compound	space group	case	lab value	theory	remark	result
K2TaNbO6	Fm-3m	-	-	GW (G0W0@r2SCAN)	-	calculated smallest direct gap 2.989 eV
Cs2PuCl6	P-3m1, No. 164	-	-	DFT-HSE06	-	calculated band gap 3.0 eV
C3H12AlN	R3m, No. 160	at the lattice parameters of C3H12GaN	-	M06	-	calculated band gap 7.2 eV
C8H22N2O20	P-1	at 1.5 GPa	-	rVV10	doubtful: the cell's symmetry or starting geometry may have kept it from a lower structure	longest distance from C to its first shell of neighbours 1.294 Å; change in volume -8.698 %
C6H10N4O	P-1, No. 2	at 0.5 GPa	-	vdW-DF3-opt2	-	calculated smallest direct gap 3.907 eV
CrS	P63/mmc, No. 194	biaxial ε_∥ = -1.2%, (0001) plane	unstrained CrS (C2/c): ordered moment = 3.4 μB (for Cr, 77 K)	DFT (LDA)	-	density of states within about 0.2 eV of the Fermi level 1.347 states/eV per atom; mean Fermi velocity 1.900 10⁵ m/s; largest spin moment on one atom 1.042 μB; magnetocrystalline anisotropy (positive for an easy axis) 0.056 meV/atom; magnetocrystalline anisotropy per volume (positive for an easy axis) 0.748 MJ/m³; orbital moment of the most magnetic element -0.042 μB
MnFe3Co2	Pm, No. 6	-	-	v2-sregTM	-	density of states within about 0.2 eV of the Fermi level 0.851 states/eV per atom; spin polarisation near the Fermi level 25.27 %; largest spin moment on one atom 2.521 μB
ZrMoSi	Pnma, No. 62	-	-	vdW-DF3-opt1	-	density of states within about 0.4 eV of the Fermi level 0.485 states/eV per atom
Ta3TiRh4Cu16	P-43m, No. 215	at 2 GPa	-	DFT-r2SCAN	-	volume 12 Å³ per atom
LaSH	P-6m2	-	-	DFT (LDA)	-	volume 17 Å³ per atom
FePSe4	C2/m, No. 12	-	-	PBEsol+SOC	-	density of states within about 0.2 eV of the Fermi level 0.441 states/eV per atom; largest spin moment on one atom 1.025 μB; largest orbital moment on one atom, in size 0.044 μB
Co3AgCu2Au2	R3m, No. 160	-	-	EAM (force field)	-	volume 13 Å³ per atom
ScBi3Al2O9	C2/m, No. 12	-	-	DFT-PBEsol	-	volume 12 Å³ per atom
TiMn2Fe5	I4/mmm, No. 139	biaxial ε_∥ = +1.5%, (001) plane	-	DFT-r2SCAN	doubtful	density of states within about 0.2 eV of the Fermi level 0.817 states/eV per atom; spin polarisation near the Fermi level -52.32 %; largest spin moment on one atom 3.641 μB; energy relative to the unstrained cell 3.497 meV/atom; mean in-plane stress, positive in tension 2.142 GPa
TlInCdGeS4	I222, No. 23	-	-	DFT-PBEsol	-	volume 24 Å³ per atom
ScW5	C2/m	-	-	DFT-r2SCAN	-	elastic Debye temperature 335.4 K
Mg4RhPd2Ag	R-3m, No. 166	-	-	DFT (LDA)	-	density of states within about 0.2 eV of the Fermi level 0.413 states/eV per atom
RhTi7	Fm-3m, No. 225	-	-	LAK	doubtful: the average over energy may be far from the value at the Fermi level itself, and can even change the other way	density of states within about 0.2 eV of the Fermi level 1.658 states/eV per atom
NbOBrI2	C2/m, No. 12	at 4 GPa	-	vdW-DF-cx	-	volume 25 Å³ per atom
Ta3Ni5	Cmmm, No. 65	-	-	PET-OMat-S (machine-learned potential)	-	energy of formation -0.2 eV per atom
Zr4S2Se5Te	P3m1	-	-	HSE06+D3(BJ)	doubtful: it includes the strain energy of another functional's geometry	energy of formation -1.5 eV per atom
NbCo4Pt	F-43m, No. 216	+3% (001) biaxial strain, out-of-plane dimension fixed	-	DFT-r2SCAN	doubtful	orbital moment of the most magnetic element 0.048 μB; energy relative to the unstrained cell 31.53 meV/atom; mean in-plane stress, positive in tension 12.51 GPa
Ba2ZnAl	Imm2, No. 44	-	-	DFT-HSE06	doubtful	density of states within about 0.2 eV of the Fermi level 0.492 states/eV per atom
Ca4AgPd3Zn2	C2, No. 5	-	-	AM05	doubtful: it includes the strain energy of another functional's geometry	energy of formation -0.5 eV per atom
Ba2Mg6In	P-3m1	-	-	DFT-HSE06	without LO-TO splitting	top optical phonon 231 cm⁻¹
CaPt2As	I-42d, No. 122	at the lattice parameters of BaPt2As	-	r2SCAN+SOC	-	density of states within about 0.2 eV of the Fermi level 0.389 states/eV per atom
K2NaTa3O9	P-3m1	-2.4% biaxial strain in the (0001) plane	-	MACE-MPA-0 (machine-learned potential)	-	energy relative to the unstrained cell 15.06 meV/atom; mean in-plane stress, positive in tension -7.863 GPa
In4Al2P3Sb2As	R3, No. 146	biaxial ε_∥ = -0.75%, (10-10) plane	-	DFT-r2SCAN	-	volume 27 Å³ per atom
marcasite-type NiAs2	-	biaxial ε_∥ = +2.25%, (001) plane	-	DFT-r2SCAN	-	density of states within about 0.2 eV of the Fermi level 0.391 states/eV per atom; energy relative to the unstrained cell 9.635 meV/atom; mean in-plane stress, positive in tension 4.337 GPa
chalcopyrite CdSnAs2	I-42d	+1.5% biaxial strain in the (001) plane	unstrained CdSnAs2 (chalcopyrite, I-42d): a = 6.092 Å (X-ray diffraction), density = 5.72 g/cm³	DFT-r2SCAN	-	lattice constant a 6.237 Å; lattice constant c 11.82 Å; density 5.505 g/cm³; mean distance to the nearest neighbour 2.644 Å; shortest distance from Cd to its first shell of neighbours 2.676 Å; longest distance from Cd to its first shell of neighbours 2.676 Å
TiCo2Zn3	Cmmm	-	-	PET-OMat-S (machine-learned potential)	-	energy of formation -0.1 eV per atom
LaMg5Ga2	Immm, No. 71	-	-	WC	-	density of states within about 0.2 eV of the Fermi level 0.401 states/eV per atom